Calculated properties

[r2SCAN on HSE06 geometries] alpha-quartz SiO2, pair made of C incorporated on the O sublattice and C incorporated on the Si sublattice, charge -1, spin 1/2, about C1 symmetry, nucleus: Si with 4 O at 1.65 to 1.75 Å and 1 C at 2.08 Å, 2.08 Å from the atom with the most spin (remark: this charge is never the stable one): Voronoi spin population of the atom = -0.007 electrons
[PBEsol on HSE06 geometries] Si, Nb interstitial, charge +2, spin 3/2, about Td symmetry, nucleus: Si with 4 Si at 2.34 to 2.36 Å, 4.83 Å from the atom with the most spin, mean of 4 alike (remark: sensitive to the k-mesh): Voronoi spin population of the atom = 0.027 electrons
[DD-PBE0 on HSE06 geometries] m-HfO2, pair made of Mg incorporated on the Hf sublattice and an O monovacancy, charge +1, spin 1/2, on the O site with 3 Hf at a mean 2.08 Å, about C1 symmetry, nucleus: Hf with 7 O at 2.04 to 2.28 Å, 2.28 Å from the atom with the most spin (remark: this charge is never the stable one): Voronoi spin population of the atom = -0.010 electrons
[PBEsol on HSE06 geometries] 4H-SiC (P63mc), B on C's site next to O on C's site, 4H polytype, charge 0, spin 1/2, on the hexagonal site of C and the quasi-cubic site of C, about Cs symmetry, nucleus: Si with 4 C at 1.88 to 1.89 Å, 2.91 Å from the atom with the most spin: Voronoi spin population of the atom = 0.029 electrons
[PBEsol on HSE06 geometries] monoclinic ZrO2 (P21/c, no. 14), pair made of the F interstitial and the H interstitial, charge -1, spin 1/2, about C1 symmetry, nucleus: Zr with 7 O at 2.06 to 2.28 Å, 3.34 Å from the atom with the most spin (remark: this charge is never the stable one): Voronoi spin population of the atom = 0.043 electrons
[PBEsol on HSE06 geometries] β-Si3N4 (P63/m), Mg on Si's site next to O on N's site, charge +1, spin 1, on the N site with 3 Si at a mean 1.74 Å, about C1 symmetry, nucleus: Si with 4 N at 1.71 to 1.74 Å, 1.74 Å from the atom with the most spin: Voronoi spin population of the atom = 0.003 electrons